First-principles data

Formula & Space group & Method & EFG Vzz (Sr) [×10²¹ V/m²] & EFG asymmetry parameter η at the Sr site & Size of the Sr NMR quadrupolar coupling CQ [MHz] & Highest Sr NQR frequency [MHz] & EFG Vzz (Se) [×10²¹ V/m²] & EFG asymmetry parameter η at the Se site \\
\hline
SrSn₂Se₄ & I222 & r2SCAN+rVV10 & -3.23 & 0.58 & 23.8 & 3.86 & 27.3 & 0.82 \\